WC run on Ba2ScTaS6 [R-3], (11-20) surface, 7.1 Å film finished: electron affinity = 4.46 eV
PBE run on Ga5AlAs6 [Cm], (010)-oriented surface, 12.2 Å slab finished: electron affinity = 4.01 eV
HSE06@PBE run on CaLiAs [P-62m], (10-10)-oriented surface, 12.4 Å slab finished: electron affinity = 1.94 eV
r2SCAN+rVV10 run on B1 rubidium hydride, (110)-oriented surface, 12.6 Å slab finished: electron affinity = 0.55 eV
HSE06 run on Mg2SnSiN4 [I-4], (100)-oriented surface, 11.8 Å slab finished: electron affinity = 5.09 eV
r2SCAN+D3(BJ)-ATM run on KSrCO3F [P-6m2], (11-20)-oriented surface, 10.5 Å slab finished: electron affinity = 1.41 eV
PBE run on Si3C2Ge [C2221], (110)-oriented surface, 9.1 Å slab finished: electron affinity = 4.23 eV
r2SCAN run on ferroelectric orthorhombic hafnium dioxide, (100)-oriented surface, 10.5 Å slab finished: electron affinity = 2.77 eV [observed: HfO2 (phase not stated): electron affinity 2.5 eV]
r2SCAN+D3(BJ) run on Ga2SeS [Cm], two-dimensional crystal, 4L (remark: doubtful) finished: electron affinity = 3.61 eV
LDA run on 1T-tin(IV) selenide, two-dimensional crystal, 3L finished: electron affinity = 5.59 eV [observed: SnSe2 (P-3m1): electron affinity 5.18 eV (n-type)]
WC run on Sb2Te3 (antimony tritelluride) [R-3m], two-dimensional crystal, 1-layer finished: electron affinity = 4.23 eV
PBE run on NaBiS2 [R-3m], (11-20) surface, 4.1 Å film finished: electron affinity = 2.66 eV
PBEsol run on cubic stannic oxide [Pa-3], (001)-oriented surface, 5.2 Å slab finished: electron affinity = 6.53 eV [observed: SnO2 (P42/mnm): electron affinity 4.8 eV]
PBE+D3 run on Si2CGe [Pmc21], (110)-oriented surface, 15.1 Å slab finished: electron affinity = 4.22 eV
LDA run on chalcopyrite ZGP, (110)-oriented surface, 3.9 Å slab finished: electron affinity = 4.65 eV [observed: ZnGeP2 (I-42d): electron affinity 3.58 eV]
PBE run on CsKMnH6 [F-43m], (110)-oriented surface, 6.0 Å slab finished: electron affinity = 2.42 eV
RPBE run on rocksalt lutetium mononitride, (001)-oriented surface, 11.9 Å slab finished: electron affinity = 2.73 eV
r2SCAN run on α-cristobalite-like carbon dioxide [P41212], (100)-oriented surface, 6.0 Å slab finished: electron affinity = 3.39 eV
LDA run on GeSiO4 [Pmn21], (100)-oriented surface, 5.6 Å slab finished: electron affinity = 5.76 eV
PBE run on GeCu2O4 [I-42m], (101) surface, 4.1 Å film finished: electron affinity = 6.84 eV
r2SCAN+D3(BJ) run on SnSSe [C2/m], two-dimensional crystal, 1-layer finished: electron affinity = 5.21 eV
PBE+D4 run on Cd5S3Te2 [I-4m2], (100)-oriented surface, 4.4 Å slab finished: electron affinity = 3.76 eV
PBEsol run on HfTiO4 (hafnium titanate) [Pc], (010)-oriented surface, 10.5 Å slab finished: electron affinity = 4.78 eV
PBE run on Hg2SSe [P63mc], (10-10)-oriented surface, 11.3 Å slab finished: electron affinity = 5.14 eV